Calculated properties

Calculations on YHfNi2P2 (P6_3/mmc, no. 194) with r²SCAN yield an Y 4d orbital occupancy per atom of 2.2, a centroid of the occupied Y 4d PDOS (E_F = 0) of -2.81 eV, a Hf 5d orbital occupancy per atom of 3.1, a centroid of the occupied Hf 5d PDOS (E_F = 0) of -3.06 eV, a Ni 3d orbital occupancy per atom of 8.9 and a centroid of the occupied Ni 3d PDOS (E_F = 0) of -2.48 eV.
Calculations on K4V2O5S2 (C2/m, no. 12) with r²SCAN yield a S 3p orbital occupancy per atom of 4.9 and a band center ε_3p − E_VBM of occupied S states of -1.20 eV.
With r²SCAN, we obtain for Ba2AmOsO6 (Fm-3m) an Os 5d orbital occupancy per atom of 5.3, a centroid of the occupied Os 5d PDOS (E_F = 0) of -4.70 eV, an O 2p orbital occupancy per atom of 4.9 and a centroid of the occupied O 2p PDOS (E_F = 0) of -4.24 eV.
With r²SCAN, we obtain for La8Ga2Ge (C2/m) a La 5d orbital occupancy per atom of 2.2, a centroid of the occupied La 5d PDOS (E_F = 0) of -1.27 eV, a La 4f orbital occupancy per atom of 0.1, a centroid of the occupied La 4f PDOS (E_F = 0) of -0.90 eV, a Ga 4s orbital occupancy per atom of 1.2 and a centroid of the occupied Ga 4s PDOS (E_F = 0) of -5.83 eV.